Simulation summary

crystal, functional, remark, result
LiTa₃O₈ (010) (C2/c)/GaN (101̄0) (P6₃mc) stack, r2SCAN+rVV10 with HSE06 band edges, -, hole barrier from the film into the substrate -2.55 eV; electron barrier from the substrate into the film -0.841 eV
Ni₃C (011̄2) (R3̄c)/TeO₂ (101) (P4₁2₁2) interface, r2SCAN+rVV10, this method failed a lab check: work of separation, ideal work of separation 1.70 J m⁻²
Gd₃NbO₇ (100) (Cmcm)/GaP (110) (F4̄3m) interface, r2SCAN+rVV10, -, ideal work of separation 1.25 J m⁻²; minimum interfacial distance 1.85 angstrom; interfacial dipole energy -2.69 eV
"Co (100) (Fm3̄m)/Cu (100) (Fm3̄m) interface, fit 2", r2SCAN+rVV10, -, ideal work of separation 4.38 J m⁻²; minimum interfacial distance 2.53 angstrom; contact potential difference Φ(film) − Φ(substrate) -0.143 eV
"I-4 ZnAl2Te4(001) on Pm-3m BaSnO3(100), fit 2", r2SCAN+rVV10, -, ideal work of separation 1.72 J m⁻²; minimum interfacial distance 1.84 angstrom; interfacial dipole energy 1.26 eV
Nb₃Ge (110) (Pm3̄n)/Sr₃P₂O₈ (011̄2) (R3̄m) interface, r2SCAN+rVV10, this method failed a lab check: work of separation, ideal work of separation 1.58 J m⁻²
Zr₂Se (100) (Pnnm)/Ni₃Sn₄ (201̄) (C2/m) interface, r2SCAN+rVV10, -, ideal work of separation 1.74 J m⁻²; minimum interfacial distance 2.27 angstrom; contact potential difference Φ(film) − Φ(substrate) -0.480 eV
Fe₂B (001) (I4/mcm) contact to CaMoO₄ (001) (I4₁/a), r2SCAN+rVV10 with HSE06 band edges, this method failed a lab check: a barrier's change between two metals on one substrate, electron barrier height 0.345 eV; hole barrier height 4.47 eV